* gas-phase reaction SnH3(NiPr2) → SnH3 + NiPr2: PBE0-D3(BJ) (remark: not checked against measurements) bond dissociation enthalpy, ΔH_298 231.9 kJ/mol, ΔrS(298 K, 1 bar) 177 J/(mol K)
* densified amorphous SiO2, reaction Si-O + HF → Si-F + H-O of one molecule with one Si-O bond, at one 1.63 Å bond picked as typical, with the attacked Si bonded to 4 O, and the leaving O to 2 Si at an angle of 148° to the bond: r2SCAN+rVV10 (remark: barely checked against measurements; the glass is a bond-switching model; probably about 0.2 eV too low, to judge by coupled cluster on molecules) energy of the transition state with respect to the separated reactants (free molecule and glass) 1.02 eV, ΔE‡ relative to the molecule's lowest minimum beside the bond 0.39 eV
* interstitial O in a stack of amorphous SiO2 between TiN(001) electrodes with 1.7 more O per nm², 1.8 Å from the electrode's outer plane at interface 2, 8.6×10¹³ per cm²: r²SCAN (remark: one site in one model; only its sign was checked against measurements) ΔSBH for electrons (positive = increase in effective work function) 0.13 eV
* OH-terminated amorphous HfO2 (6.7 OH nm⁻²), O atom (bonded to H and C, and to Hf of the surface) of intact adsorbed EtOH, coverage 0.84 × 10¹⁴ cm⁻²: HSE06 ΔSCF on r2SCAN+rVV10 geometries (remark: its lab check passed, but had no case like this; one small patch, and a learned potential made the glass) O 1s binding energy (referenced to the vacuum level of the adsorbate-free surface, calibrated to one measured line) 538.07 eV, XPS chemical shift of O 1s from the substrate component 3.72 eV